{"formula": "trigonal Cs₂NiO₆Te", "sg": "P3̄m1, No. 164", "xc": "SG4", "computed smallest direct gap [eV]": 1.588}
{"formula": "tetragonal O₆RbSbV₂", "sg": "I4̄2m, No. 121", "case": "pressurized to 9 GPa", "xc": "r2SCAN", "volume [Å³/atom]": 10.9}
{"formula": "Co7Ge", "sg": "Fm-3m", "xc": "r2SCAN", "formation energy [eV/atom]": 0.00}
{"formula": "güggenite (Cu₂MgO₃)", "case": "under +6.75% shear between [001] and [010]", "xc": "LDA", "density of states within about 0.4 eV of the Fermi level [states/eV per atom]": 0.399, "energy relative to the unstrained cell [meV/atom]": 5.984, "shear stress [GPa]": 2.947}
{"formula": "rhombohedral NiO₆Y₂Zn", "sg": "R3̄, No. 148", "xc": "PBEsol", "mean electron effective mass [m_e]": 2.26}
{"formula": "tetragonal Li₂Ni₅Sn", "sg": "I4/mmm, No. 139", "xc": "HSE06", "computed band gap [eV]": 0.00}
{"formula": "tetragonal Ge₄Ni₂TaZr", "sg": "P4mm, No. 99", "xc": "r2SCAN", "volume [Å³/atom]": 15.4}
{"formula": "IrNi5", "sg": "P-62m", "case": "at 16 GPa", "xc": "HSE06", "remark": "doubtful: the cells may be in different spin or electronic states, so their differences needn't come from the stated change", "volume [Å³/atom]": 11.0}
{"formula": "monoclinic AlGa₂P₃", "sg": "Cm, No. 8", "xc": "PBEsol", "remark": "doubtful", "mean electron effective mass [m_e]": 0.33}
{"formula": "monoclinic C₄HfV₂W", "sg": "C2/m, No. 12", "xc": "PBEsol", "elastic Debye temperature [K]": 663.8}
{"formula": "monoclinic Cl₆MgSr₂", "sg": "C2/m, No. 12", "xc": "rev-vdW-DF2", "shear modulus (Hill average) [GPa]": 14.67, "Young's modulus (Hill average) [GPa]": 37.58, "Poisson's ratio (Hill average)": 0.281}
{"formula": "W2Ti3Hf2N7", "sg": "R3m", "xc": "r2SCAN", "density of states within about 0.4 eV of the Fermi level [states/eV per atom]": 0.428}